Computed values

* α-cristobalite SiO2(101) surface with a single-silanol density of 4.9 nm⁻², reaction O-MoOCl3* + H2S → O-MoOCl2(SH)* + HCl (co-reactant's ligand exchange; following O-H* + MoOCl4 → O-MoOCl3* + HCl; the grafted Mo is bonded to one O of the surface), 1.63 nm² cell: transition-state theory on HSE06-D3(BJ)//r2SCAN+rVV10 (remark: r2SCAN+rVV10 missed its lab check on barriers; the products lie above the transition state) log10(rate/s⁻¹) per free site from the gas at 1 Torr, 100 °C 0.5, log10(rate/s⁻¹) per free site from the gas at 1 Torr, 200 °C 0.8, log10(rate/s⁻¹) per free site from the gas at 1 Torr, 300 °C 0.9, log10(rate/s⁻¹) per free site from the gas at 1 Torr, 400 °C 1.1, log10 of the rate coefficient in s⁻¹ for crossing the barrier out of the adsorbed state at 100 °C 5.5, log10 of the rate coefficient in s⁻¹ for crossing the barrier out of the adsorbed state at 200 °C 6.9
* N vacancy near the interface of Si3N4 on the polar faces of GaN, 3.7 Å into the amorphous Si3N4 from interface 1, the Ga face, (0001), of GaN against Si3N4, at a site bonded to 3 Si: HISS (remark: one site in one model; a metastable level in HSE06; the defect moves or rebonds away from this site; includes a wider rearrangement of the stack; not converged with the cell's size; the same calculation in HSE06 missed its lab check) defect transition level (+1/0) above E_V of GaN 3.36 eV, defect transition level (0/-1) above E_V of GaN 2.61 eV